Experiment gives bulk AlN (P63mc) a band gap of 6.28 eV. At the HSE06@PBE level, a 2H-aluminum nitride(10-10) slab (16.2 Å thick) shows a calculated band gap of 4.06 eV. According to LDA, a MoSi2-type Au2Al(110) slab (11.7 Å thick) has a surface energy per unit area of 0.98 J m⁻². According to PBE, fluorite-type platinum dialuminide (Fm-3m, cubic) has a density of states N(E) averaged over approximately EF ± 0.4 eV of 0.392 states/eV per atom. According to PBEsol, the (11-20) surface of NiHgAl4 (R-3m) (4.1 Å film) has an average nearest-neighbour interatomic distance of 2.426 Å, a geometric slab thickness excluding atomic radii of 2.584 Å and a shortest interatomic distance of 2.330 Å. At the PBEsol level, a trigonal InAuNiSn(11-20) slab (P3m1, trigonal) (8.3 Å thick) shows an average nearest-neighbour interatomic distance of 2.559 Å, a geometric slab thickness excluding atomic radii of 6.259 Å and a shortest interatomic distance of 2.503 Å. At the SevenNet-l3i5 (machine-learned potential) level, monoclinic In5AlGa2P3Sb5 (Pm, monoclinic) shows a formation energy from the elements of -0.17 eV atom⁻¹. According to WC, a (001)-oriented slab of NbC (niobium carbide) (thickness ~11 Å, Ta replacing the outermost Nb atoms) has a density of states N(E) averaged over approximately EF ± 0.2 eV of 0.400 states/eV per atom. According to PBEsol, the Si_Al defect in cubic Ti3AlC (Pm-3m, cubic) (1 out of 8) has a density of states N(E) averaged over approximately EF ± 0.4 eV of 0.664 states/eV per atom.